Calculated properties

alpha-quartz silica in P3₂21, trigonal, complex formed by zirconium at the silicon position and zirconium at the silicon position, charge +1, spin 1/2, about C1 symmetry, nucleus: Si with 4 O at 1.61 Å, 4.24 Å from the atom with the most spin
functional: PBEsol on HSE06 geometries
remark: the isotropic part lacks core polarization
isotropic ²⁹Si hyperfine coupling a: -0.27 MHz
axial ²⁹Si hyperfine coupling b (A∥ = a + 2b): -0.23 MHz

silicon, copper interstitial, charge 0, spin 1/2, about Td symmetry, nucleus: Si with 4 Si at 2.36 to 2.39 Å and 1 Cu at 2.71 Å, 2.71 Å from the atom with the most spin, mean of 6 alike
functional: r2SCAN on HSE06 geometries
remark: probably depends on the cell's size; the isotropic part lacks core polarization
isotropic ²⁹Si hyperfine coupling a: -20.5 MHz
axial ²⁹Si hyperfine coupling b (A∥ = a + 2b): -0.32 MHz

β-silicon nitride, osmium at the silicon position, charge +2, spin 1, about Cs symmetry, nucleus: Si with 4 N at 1.71 to 1.76 Å, 3.02 Å from the atom with the most spin, mean of 2 alike
functional: r2SCAN on HSE06 geometries
remark: the ground state is unsure; the isotropic part lacks core polarization
isotropic ²⁹Si hyperfine coupling a: -4.83 MHz
axial ²⁹Si hyperfine coupling b (A∥ = a + 2b): -1.17 MHz

4H-SiC in P63mc, Tc on Si's site, 4H polytype, charge 0, spin 1/2, on the quasi-cubic site of Si, about C1 symmetry, nucleus: Si with 4 C at 1.87 to 1.89 Å, 3.12 Å from the atom with the most spin
functional: DD-PBE0 on HSE06 geometries
remark: the isotropic part lacks core polarization
isotropic ²⁹Si hyperfine coupling a: -36.9 MHz
axial ²⁹Si hyperfine coupling b (A∥ = a + 2b): -3.14 MHz

tetragonal germanium dioxide, complex formed by silicon at the germanium position and an oxygen monovacancy, charge +1, spin 1/2, about C2v symmetry, nucleus: Si with 5 O at 1.67 to 1.76 Å, part of the defect, 3.76 Å from the atom with the most spin
functional: PBEsol on HSE06 geometries
remark: this charge is never the stable one; the isotropic part lacks core polarization
isotropic ²⁹Si hyperfine coupling a: -8.07 MHz
axial ²⁹Si hyperfine coupling b (A∥ = a + 2b): -1.04 MHz

cubic yttrium oxide, complex formed by silicon at the yttrium position and zirconium at the yttrium position, charge +1, spin 1/2, on the Y site with 6 O at a mean 2.28 Å and the Y site with 6 O at a mean 2.28 Å, about C1 symmetry, nucleus: Si with 4 O at 1.66 to 1.69 Å, part of the defect, 3.84 Å from the atom with the most spin
functional: DD-PBE0 on HSE06 geometries
remark: this charge is never the stable one; the isotropic part lacks core polarization
isotropic ²⁹Si hyperfine coupling a: -21.4 MHz
axial ²⁹Si hyperfine coupling b (A∥ = a + 2b): -0.89 MHz

zinc-blende GeSi, vanadium interstitial, an ordered alloy, charge +2, spin 3/2, about Td symmetry, nucleus: Si with 4 Ge at 2.39 to 2.40 Å, 4.62 Å from the atom with the most spin, mean of 12 alike
functional: HSE06
remark: the isotropic part lacks core polarization
isotropic ²⁹Si hyperfine coupling a: 0.57 MHz
axial ²⁹Si hyperfine coupling b (A∥ = a + 2b): 0.16 MHz

HfO2 in Pca21, Si on Hf's site next to a vacancy of O, charge -1, spin 1/2, on the O site with 3 Hf at a mean 2.10 Å, about C1 symmetry, nucleus: Si with 2 O at 1.74 to 1.75 Å, part of the defect and with the most spin
functional: HSE06
remark: the electron may be partly the host's own; the isotropic part lacks core polarization
isotropic ²⁹Si hyperfine coupling a: -696 MHz
axial ²⁹Si hyperfine coupling b (A∥ = a + 2b): -60.2 MHz

sinoite (disilicon dinitride oxide), complex formed by aluminum at the silicon position and boron at the silicon position, charge 0, spin 1, about C1 symmetry, nucleus: Si with 1 O at 1.60 Å and 3 N at 1.70 to 1.81 Å, 4.29 Å from the atom with the most spin
functional: PBEsol on HSE06 geometries
remark: the isotropic part lacks core polarization
isotropic ²⁹Si hyperfine coupling a: 9.38 MHz
axial ²⁹Si hyperfine coupling b (A∥ = a + 2b): 0.20 MHz

gallium phosphide, complex formed by oxygen at the phosphorus position and silicon at the gallium position, charge +1, spin 1/2, about Cs symmetry, nucleus: Si with 1 O at 1.64 Å and 3 P at 2.27 to 2.34 Å, part of the defect, 3.9 Å from the atom with the most spin
functional: r2SCAN on HSE06 geometries
remark: this charge is never the stable one; the isotropic part lacks core polarization
isotropic ²⁹Si hyperfine coupling a: -13.5 MHz
axial ²⁹Si hyperfine coupling b (A∥ = a + 2b): -2.42 MHz

aluminum nitride, complex formed by boron at the aluminum position and silicon at the aluminum position, charge 0, spin 1/2, about C1 symmetry, nucleus: Si with 4 N at 1.69 to 1.80 Å, part of the defect, 3.78 Å from the atom with the most spin
functional: HSE06
remark: the isotropic part lacks core polarization
isotropic ²⁹Si hyperfine coupling a: 0.21 MHz
axial ²⁹Si hyperfine coupling b (A∥ = a + 2b): -0.15 MHz

hafnon (hafnium silicate), complex formed by phosphorus at the silicon position and titanium at the hafnium position, charge 0, spin 1/2, about C2v symmetry, nucleus: Si with 4 O at 1.63 Å, 3.5 Å from the atom with the most spin, mean of 2 alike
functional: r2SCAN on HSE06 geometries
remark: the isotropic part lacks core polarization
isotropic ²⁹Si hyperfine coupling a: -6.07 MHz
axial ²⁹Si hyperfine coupling b (A∥ = a + 2b): -0.62 MHz